{"formula": "dangling bond on an O atom bonded to one Si, near the interface between SiO2 and Si(001), model 3", "case": "5.4 Å into the amorphous SiO2 from interface 1, Fermi level at the VBM of Si, against H2 molecules", "xc": "HSE", "remark": "one site in one model; not checked against measurements", "formation energy in charge state 0, referenced to the H-passivated site [eV]": 3.16, "formation energy in charge state -1, referenced to the H-passivated site [eV]": 3.05}
{"formula": "an O dangling bond (backed by one Al) near the interface of amorphous Al2O3 on monolayer WSe2", "case": "1.2 Å into the amorphous Al2O3 from interface 2, Fermi level at the VBM of monolayer WSe2, against H2 molecules", "xc": "HISS", "remark": "one site in one model; not checked against measurements", "formation energy in charge state 0, referenced to the H-passivated site [eV]": 2.92}
{"formula": "Si0.75Ge0.25(110)/SiO2 interface with Si0.75Ge0.25 pseudomorphically strained to Si", "case": "Si dangling bond (backed by three Si, a centre of the Pb family) near the interface, 1.0 Å into the Si0.75Ge0.25 from interface 1, Fermi level at the VBM of Si0.75Ge0.25, against H2 molecules", "xc": "HISS", "remark": "one site in one model; not checked against measurements", "formation energy in charge state +1, referenced to the H-passivated site [eV]": 1.33, "formation energy in charge state 0, referenced to the H-passivated site [eV]": 1.23, "formation energy in charge state -1, referenced to the H-passivated site [eV]": 2.19}
{"formula": "Si dangling bond (backed by two N and one O) near the interface of SiO2 on Si3N4", "case": "0.7 Å into the amorphous Si3N4 from interface 2, Fermi level at the VBM of amorphous Si3N4, against H2 molecules", "xc": "HSE", "remark": "one site in one model; its depth differs with its charge; not checked against measurements", "formation energy in charge state +1, referenced to the H-passivated site [eV]": -0.28}
{"formula": "C dangling bond (backed by three Si, a C adatom over a second-layer C) near the interface of SiO2 on the polar faces of 4H-SiC (model 2)", "case": "0.4 Å into the amorphous SiO2 from interface 1, the Si face, (0001), of 4H-SiC against SiO2, Fermi level at the VBM of 4H-SiC, against H2 molecules", "xc": "HSE", "remark": "one site in one model; not checked against measurements", "formation energy in charge state +1, referenced to the H-passivated site [eV]": -0.11, "formation energy in charge state 0, referenced to the H-passivated site [eV]": 2.41, "formation energy in charge state -1, referenced to the H-passivated site [eV]": 5.79}
{"formula": "As dangling bond, one As, one Ga and one In backbond, near the Al2O3/In0.5Ga0.5As(001) interface with As-terminated In0.5Ga0.5As", "case": "1.3 Å into the In0.5Ga0.5As from interface 2, the lower As-terminated (001) face of In0.5Ga0.5As against Al2O3, Fermi level at the VBM of In0.5Ga0.5As, against H2 molecules", "xc": "HSE", "remark": "one site in one model; not checked against measurements", "formation energy in charge state 0, referenced to the H-passivated site [eV]": 0.70, "formation energy in charge state -1, referenced to the H-passivated site [eV]": 0.54}
{"formula": "O dangling bond (backed by one Al) near the interface of amorphous Al2O3 on monolayer MoS2", "case": "0.3 Å into the amorphous Al2O3 from interface 2, Fermi level at the VBM of monolayer MoS2, against H2 molecules", "xc": "HISS", "remark": "one site in one model; a nearby site is lower; a lower state of another sort isn't counted; not converged with the cell's size; not checked against measurements", "formation energy in charge state -1, referenced to the H-passivated site [eV]": 4.19}
{"formula": "a Si dangling bond (backed by three Si) near the interface of HfO2/nitrided SiO2 on Si(001)", "case": "0.5 Å into the Si from interface 4, the lower (001) face of Si against SiO2, Fermi level at the VBM of Si, against H2 molecules", "xc": "HSE", "remark": "one site in one model; not checked against measurements", "formation energy in charge state +1, referenced to the H-passivated site [eV]": 1.03, "formation energy in charge state 0, referenced to the H-passivated site [eV]": 1.04, "formation energy in charge state -1, referenced to the H-passivated site [eV]": 1.96}
{"formula": "an N dangling bond (backed by two Si and one Al) near the interface of Si3N4 on the polar faces of Al0.25Ga0.75N", "case": "1.1 Å into the amorphous Si3N4 from interface 1, the metal face, (0001), of Al0.25Ga0.75N against Si3N4, Fermi level at the VBM of Al0.25Ga0.75N, against H2 molecules", "xc": "HISS", "remark": "one site in one model; the carrier is trapped on other atoms nearby; not checked against measurements", "formation energy in charge state 0, referenced to the H-passivated site [eV]": 2.31}
{"formula": "As_2O≡Ga• centre near the interface of Al2O3 on Ga-terminated GaAs(001)", "case": "0.5 Å into the GaAs from interface 2, the lower cation-terminated (001) face of GaAs against Al2O3, Fermi level at the VBM of GaAs, against H2 molecules", "xc": "r²SCAN", "remark": "one site in one model; not checked against measurements", "formation energy in charge state +1, referenced to the H-passivated site [eV]": 0.40, "formation energy in charge state 0, referenced to the H-passivated site [eV]": 0.94, "formation energy in charge state -1, referenced to the H-passivated site [eV]": 1.74}
{"formula": "Ge dangling bond with three Ge back-bonds in the near-interface region of Ge(001) covered by GeO2, model 2", "case": "0.0 Å into the Ge from interface 2, Fermi level at the VBM of Ge, against H2 molecules", "xc": "r²SCAN", "remark": "one site in one model; not checked against measurements", "formation energy in charge state +1, referenced to the H-passivated site [eV]": 1.22, "formation energy in charge state 0, referenced to the H-passivated site [eV]": 0.69, "formation energy in charge state -1, referenced to the H-passivated site [eV]": 0.53}
{"formula": "Ge dangling bond back-bonded to two Ge and one O near the HfO2/Ge(001) interface", "case": "0.3 Å into the Ge from interface 2, the lower (001) face of Ge against HfO2, Fermi level at the VBM of Ge, against H2 molecules", "xc": "HISS", "remark": "one site in one model; not checked against measurements", "formation energy in charge state +1, referenced to the H-passivated site [eV]": 1.04, "formation energy in charge state 0, referenced to the H-passivated site [eV]": 0.90, "formation energy in charge state -1, referenced to the H-passivated site [eV]": 1.18}